Simulation summary

| Compound | Symmetry | System | Functional | Remark | Result |
|---|---|---|---|---|---|
| TaNbO$_5$ | No. 11 | (010)-oriented surface, film 9.6 angstroms in thickness | HSE06@PBE | - | theoretical direct gap E$_g$,dir 4.183 eV |
| TiMoN | No. 74 | - | PET-OMat-S (machine-learned potential) | - | Hill shear modulus 90.86 GPa; Hill-averaged Young's modulus 241.7 GPa |
| orthorhombic tridymite (silica) | No. 20 | neutral O vacancy (site 3 of 3), O-rich environment, 36 atoms per supercell | DFT-PBEsol | doubtful | defect formation enthalpy ΔH$_f$ 5.16 eV |
| delta-tungsten mononitride | - | Mo replacing W, sublattice concentration 1/18 | optB88-vdW | - | N(E) within ~0.4 eV of E$_F$ 0.537 states/eV per atom |
| ordered WS$_{1.75}$Se$_{0.25}$ | No. 156 | neutral S-on-Se antisite, vs. pure elements, 48 atoms/cell | DFT-PBE | doubtful: it includes the strain energy of another functional's geometry | defect formation enthalpy ΔH$_f$ -0.69 eV |
| rhombohedral chromium(III) chloride | - | 2D form, 2L | r2SCAN+rVV10 | - | m$_h$* (harmonic average over directions) 2.561 m_e; highest spin moment of any atom 2.954 μ_B |
| wurtzite tin carbide | - | (11-20)-oriented surface, 5.3 Å thick hydrogen-passivated film | DFT-PBE | - | EA 2.01 eV |
| FeB-type titanium monosilicide | No. 62 | (001)-oriented surface, film 5.0 angstroms in thickness | DFT-PBE | - | surface energy per unit area 2.37 J/m^2 |